Calculated properties

compound & space group & system & theory & remark & γ$_{surf}$ [J m⁻²] \\
\hline
(010)-oriented NiIn$_2$ surface & Fddd, #70 & 4.7 Å film & r2SCAN+rVV10 & - & 1.08 \\
(11$\bar{2}$0)-oriented CsLiTlBi surface & R3m, #160 & 7.3 Å film & optB88-vdW & doubtful: it includes the strain energy of another functional's geometry & 0.37 \\
ReO3 & P6/mmm & (10-10) surface, 9.3 Å film & vdW-DF-cx & doubtful: it includes the strain energy of another functional's geometry & 1.28 \\
Pt2Au2Cu3 & P-1 & (001) surface, 12.3 Å film & MACE-MPA-0 (machine-learned potential) & - & 1.37 \\
Na3NbSe4 & I-43m & (001) surface, 14.7 Å film & hybrid DFT (HSE06) & - & 0.18 \\
(001)-oriented NpSi surface & Cmcm, #63 & 13.6 Å film & DFT (PBEsol) & - & 1.74 \\
(110)-oriented NiCuAl$_2$ surface & Fm$\bar{3}$m, #225 & 6.2 Å film & HISS & doubtful: it includes the strain energy of another functional's geometry & 1.51 \\
(010)-oriented Mg$_5$VRh$_6$ surface & Cmmm, #65 & 12.9 Å film & PET-MAD-S 1.6 (machine-learned potential) & - & 1.64 \\